Computed values

[MACE-MPA-0 (machine-learned potential)] Ni6CuIn5 in P-6m2, Ga substituting for In (site 2 of 4), 1 in 15: substitution energy = -0.4 eV
[PBEsol] CuGePS in R3m, (11-20) surface, 5.6 Å film: surface energy = 0.7 J/m2
[HSE06] Sc6Se2S3 in C2/m, (010) surface, 16.4 Å film: work function = 3.2 eV
[HISS] platinum copper antimonide Pt6CuSb in P4/mmm, Zn_Pt defect (next to 4 Cu and 8 Pt), 1-in-24 replacement: density of states within about 0.4 eV of the Fermi level = 0.398 states/eV per atom
[r2SCAN] ZrNbCN in P3m1, Pb substituting for Zr (site 3 of 3), 1 in 12: lattice constant a = 3.138 Å, lattice constant c = 16.74 Å, mean distance from the doped site to its 6 nearest neighbours = 2.467 Å, change in volume per atom = 1.076 %
[HISS] calcium cobalt arsenide CaCo4As2 in P4_2/mnm, (100)-oriented surface, 14.4 Å thick layer: computed band gap = 0.0 eV
[HSE06] GeN2SiV4 in P-6m2, He_i (q = 0) defect, 32-site supercell, all Δμ = 0 relative to the elemental phases (remark: doubtful: it includes the strain energy of another functional's geometry): formation energy = 4.5 eV
[PBEsol] TaNb5In2 in I4/mmm: bulk modulus = 158 GPa
[PBEsol] SrZn2Sn2 in P21/m, (100) surface, 18.7 Å film: work function = 3.7 eV
[PBEsol] MgTbNi in Cmcm, (001) surface, 7.9 Å film: net magnetic moment = 2.0 μB/atom
[HSE03] As4BGa2In(11-20) slab in R3m, 3.9 Å thick layer (remark: doubtful: it includes the strain energy of another functional's geometry): surface energy = 0.3 J/m2
[WC] Pd7Cu4In in P-1, (001) surface, 19.8 Å film (remark: doubtful: it includes the strain energy of another functional's geometry): surface energy = 1.8 J/m2